Simulation summary

[r2SCAN molecular dynamics] NH2/NH-bearing β-Si3N4(0001) (6.0 and 6.0 per nm² respectively) after 6.0 exchanges per nm² of NH2 for Cl, one impact of a neutral 25 eV Ar atom, 0° incidence, line of flight 0.08 Å from H located 0.7 Å above the top and 0.49 Å from N located 0.1 Å under the top, surface temperature 0 K (remark: not checked against measurements; one trajectory, not a mean): number of the slab's original bonds that stay broken between surviving atoms after relaxing = 1, N_new, new bonds in the slab between remaining atoms after relaxing = 1
[optB86b-vdW on r2SCAN geometries] TaTiN2 [I4_1/amd], interstitial Sb atom (Sb_i), alloy with an ordered atomic arrangement (remark: not checked against measurements; it pushes an atom of N off its site): solution energy of Sb relative to bulk Sb = 12.51 eV
[optB88-vdW on rev-vdW-DF2 geometries] Si(110), with one H on each top Si atom, ordered monolayer of the alkene C8H8 (Si-H* + R-CH=CH2 → Si-CH2CH2R*, R = phenyl) (remark: not checked against measurements; a small difference, which magnifies errors): ΔE_rxn per additional molecule for a coverage change from 3.19 to 4.79 nm⁻² (exothermic if negative) = -1.8 eV
[transition-state theory on RPBE with PBEsol's prefactor] Bi/V(110), single adatom at a close-packed step (remark: the same calculation in r2SCAN+rVV10 missed its lab check on barriers; the adatom is metastable, as it's lower once it enters or rearranges the surface): single-path hop rate of a step-attached adatom along the step foot at 25 °C = 1.5e+07 s⁻¹, single-path hop rate of a step-attached adatom along the step foot at 100 °C = 1.5e+08 s⁻¹, single-path hop rate of a step-attached adatom along the step foot at 250 °C = 2.1e+09 s⁻¹, single-path hop rate of a step-attached adatom along the step foot at 400 °C = 8.9e+09 s⁻¹
[ωB97M(2) with measured sublimation enthalpies] reaction Co(tmeda)Cl2(g) + 1/2 (CH3)3CNH2(g) → Co(s) + 5/6 tmeda(g) + 1/2 CH3C(CH2)NH2(g) + 7/12 C2H4(g) + 1/3 HCN(g) + 2 HCl(g), tmeda: tetramethylethylenediamine (remark: the same calculation in ωB97M-V missed its lab check): reaction enthalpy ΔH at T = 298 K = 3.14 eV
[r2SCAN+rVV10] Ru(0001) with 0.25 ML of O in hcp hollows, (2×2), band of the bend of CH bonded to two C and Pt (mixed with the rock of CH3 bonded to Pt; the 5th highest in wavenumber of 5 such; 3 modes per cell) at the reacting site after the step Pt(MeCp)Me3 → C9H15Pt* + H* (Pt(MeCp)Me3 dissociates at a C-H bond of the ring's methyl), in-plane cell area of 1.0 nm² (remark: not checked against measurements; the product may have lower forms): I_IR per cell (E ⊥ surface) = 17 km/mol
[DFT (r2SCAN)] gallium nitride (GaN), Al–Fe defect pair (Al_Ga–Fe_Ga), total magnetic moment 5 μB for q = 0 and 4 μB for q = -1 (remark: one charge would lose its carrier to a band; this method missed its lab check): (0/−) defect level above the top of the valence band = 2.46 eV, (0/−) defect level below the bottom of the conduction band = -0.09 eV
[HSE06 at r2SCAN's lattice] CuAu-I ordered In0.5Ga0.5As, Zn–H defect pair (Zn_Ga–H_i), In and Ga in alternate (001) planes (the real alloy is mostly random), charge 0, Cs symmetry, local vibrational mode: the 3rd highest of 3, a bend or wag of H across its bond to As: harmonic wavenumber for a supercell of 64 lattice sites with single-k-point sampling = 388 cm^-1
[r2SCAN+rVV10] α-cristobalite SiO2(101) surface with 4.9 NH2 groups per nm², etch step (*O)SiF3 + HF(g) + H2O(g) → *OH + H2O(g) + SiF4(g) (HF breaking the last Si-O back bond, with H2O as the proton's relay; once the site has reacted with 2 HF), simulation cell of 1.63 nm² (remark: the surface is metastable, as it has a lower form): bond length d_O–H in the product for the bond formed in the reaction = 0.96 Å
[ωB97M-V//r2SCAN+rVV10] hydroxylated HfO2 (monoclinic) (001), 7.6 bridging OH/nm^2, reaction O-H* + Ta(NtBu)(NEt2)3 → O-Ta(NtBu)(NEt2)2* + HNEt2 (first ligand exchange), A = 1.06 nm² per surface cell (remark: not checked against measurements): adsorption energy before reaction, E(adsorbed) − E(separated) = -1.81 eV, reaction energy from separated reactants to separated products = -0.82 eV, E_rxn at the most stable site found (separated products vs. separated reactants) = -2.90 eV, E(adsorbed products) − E(separated reactants), before desorption = -2.12 eV, E_des of the gaseous product = 1.30 eV
[PBE0-D3(BJ)/SMD//B3LYP-D4] the aqueous cleavage of the Ga-N bond of GaF2(H2O)-NHGa(OH)2(H2O) (a cluster model of GaN) by OH⁻, 3 further explicit waters, etchant at 1 mol/L, hydrolysis (remark: this method missed its lab check; the metal has fewer neighbors than in many solids, so may react far more easily than its film; the metal may hold too few waters; ωB97M-V's barriers on metals are below measured ones; forms with a further bridge, which can be much lower, were left out): Δ‡G at 25 °C (greatest increase from the reactants or any preceding local minimum) = 49.7 kJ mol⁻¹, decadic logarithm of the Eyring–Polanyi rate per bond in s⁻¹ at 25 °C with etchant at 1 mol dm⁻³ = 4.1
[ωB97M-V/SMD//B3LYP-D4] the aqueous cleavage of the Ga-O bond of Ga(OH)2(H2O)-OZn(OH)(H2O)2 (a cluster model of an oxide of In, Ga, Zn or Sn, such as IGZO or ITO) by HF, 3 further explicit waters, etchant at 1 mol/L, a path on which the metal first binds the new group (remark: this method missed its lab check; the metal has fewer neighbors than in many solids, so may react far more easily than its film; the metal may hold too few waters; ωB97M-V's barriers on metals are below measured ones; forms with a further bridge, which can be much lower, were left out): gas-phase electronic energy component of the Gibbs free energy of activation at 25 °C = 139.3 kJ mol⁻¹, implicit solvation contribution to the free energy barrier at 25 °C = -90.5 kJ mol⁻¹, vibrational zero-point term in the activation Gibbs energy at T = 25 °C = -8.1 kJ mol⁻¹, ΔH‡_thermal (25 °C, excl. ZPE) = 2.7 kJ mol⁻¹, −TΔS contribution to ΔG‡ at 25 °C = -7.4 kJ mol⁻¹
[HSE06 on r2SCAN geometries] Ni atom inserted into amorphous InGaZnO4, total charge +3, sample mean over the set of cells (remark: not checked against measurements; a learned potential made the glass; an electronic state is unsure; charge or spin leaves the guest in some cells): effective migration barrier over 10 Å, measured from the lowest site = 2.87 eV
[r2SCAN with a full core hole] a-InGaZnO (In:Ga:Zn = 10:1:1), O atom (neighbours In at 2.16 Å (which has 5 O), In at 2.18 Å (5 O), Zn at 2.22 Å (5 O), In at 2.29 Å (6 O); 2.15 Å from the defect) at an O vacancy (charge +2; the missing O was bonded to 2 In and 1 Zn; nearest metals Zn at 1.7 Å, In at 2.5 Å, In at 2.6 Å, In at 3.4 Å and In at 3.5 Å) (remark: such values missed their lab check; a learned potential made the glass): ΔE_onset (O K-edge XAS, relative to the same atom without the defect) = 0.04 eV, shift in the center of gravity of the O K-edge absorption relative to the same atom without the defect = -0.09 eV
[r2SCAN+rVV10] monoclinic (P21/c) HfO2 with La on 6.25% of the cation sites and Ta on 6.25% of the cation sites, clamped to the polar phase's (001) plane at 0% biaxial strain, in its own lowest orientation, one quasi-random Hf28La2Ta2O64 cell (remark: not checked against measurements): ΔE vs. polar Pca21 film = -18.6 meV per formula unit
[ωB97X-D3(BJ)] the gas-phase ligand exchange Pt(CH3)2(cod) + Al(CH3)2Cl → Pt(CH3)(cod)Cl + Al(CH3)3, cod: 1,5-cyclooctadiene: new Pt–Cl bond length in the first product = 2.31 Å, Mayer bond order (MBO) of the newly formed Pt–Cl bond in the first product = 0.78, Hirshfeld charge q(Pt) in the first product = 0.39 e, d(Al–C) of the new bond in the second product = 1.96 Å, Al–C Mayer bond order in the second product (new bond) = 1.05, Al Hirshfeld charge (product 2) = 0.59 e
[DD-PBE0] a-SnO2 with interstitial H, E_F − E_CBM = 0, Δμ = 0 with respect to ½H2 (remark: a learned potential made the glass; not checked against measurements): spread (σ) between samples of the formation energy at the lowest-energy site, charge state +1 = 0.12 eV, std. dev. over samples of E_form at the lowest-energy site (charge -1, hydride sites only at charge -1) = 0.24 eV
[optB88-vdW on rev-vdW-DF2 geometries] bare Rh(111) surface, ordered monolayer of the carboxylic acid C12H24O3 (R-COOH → RCOO* + ½ H2, R = 11-hydroxyundecyl), grafting density 4.02 molecules/nm², 1 per simulation cell (remark: not checked against measurements): energy change per molecule on reaction of the gas with the uncoated surface (negative if energy is released) = -2.28 eV
[LAK on r2SCAN geometries] a-InGaO (In:Ga = 2:1), O atom (neighbours Ga at 1.84 Å (which has 3 O), In at 2.09 Å (5 O), In at 2.13 Å (6 O); 3.39 Å from the defect) at an O vacancy holding one H (charge -1; as H on metal; the missing O was bonded to 2 In and 2 Ga; nearest metals In at 1.9 Å, Ga at 1.9 Å, Ga at 2.1 Å, In at 2.6 Å and Ga at 3.5 Å) (remark: such values missed their lab check; a learned potential made the glass; metals trap two of the electrons, and in HSE06 such forms are almost never as stable as charge +1): ¹⁷O quadrupole coupling constant (C_Q) = 3.98 MHz, η (EFG) = 0.06
[ωB97M-V//ωB97X-D3(BJ)] gas-phase protolysis Ni(CH2CHCH2)2 + CH3C(O)OH → Ni(CH2CHCH2)(CH3C(O)O) + CH3CHCH2: κ_Eckart (highest TS, 100 °C) = 2.7, κ_Eckart (highest TS, 200 °C) = 1.8, κ_Eckart (highest TS, 300 °C) = 1.5, κ_Eckart (highest TS, 400 °C) = 1.3
[r2SCAN+rVV10 on rev-vdW-DF2 geometries] bare Pt(111), ordered monolayer of the carboxylic acid C12H24O2 (R-COOH → RCOO* + ½ H2, R = undecyl), 4.28 molecules per nm², 2 per cell (remark: not checked against measurements): energy change per molecule on reaction of the gas with the uncoated surface (negative if energy is released) = -1.24 eV, WF of the uncoated surface = 5.84 eV
[harmonic transition-state theory on RPBE//rev-vdW-DF2] reaction CH3OH* → CH3* + OH* on Mo(321) precovered with 1.8 acac per nm², 1.67 nm² cell, acac: acetylacetonate (remark: the layer has a lower arrangement that the search missed; the program warned about an electronic state; any barrier to entering the layer is left out): common logarithm of the reaction probability per surface collision from the gas phase at 300 °C, layer blocking not included = -6.1
[hybrid DFT (HSE06)] self-trapped holes (a peroxide at charge +2) in amorphous Ga-Zn oxide (Ga:Zn = 2:1), average over VBM sites, E_F at the CBM, referenced to the pristine film (remark: a learned potential made the glass; not checked against measurements, and a related check on crystals missed): formation energy at charge +2 = 4.82 eV
[G0W0@ωB97X-D3(BJ)//ωB97X-D3(BJ)] gaseous RuOBr, name: bromooxoruthenium (remark: not checked against measurements; a ground state's spin is unsure): ionization energy of occupied level 13, counted from the highest, degenerate levels grouped = 13.3 eV, ionization energy of occupied level 14, counted from the highest, degenerate levels grouped = 14.0 eV, ionization energy of occupied level 15, counted from the highest, degenerate levels grouped = 14.8 eV, ionization energy of occupied level 16, counted from the highest, degenerate levels grouped = 15.1 eV, ionization energy of occupied level 17, counted from the highest, degenerate levels grouped = 23.6 eV, ionization energy of occupied level 18, counted from the highest, degenerate levels grouped = 28.0 eV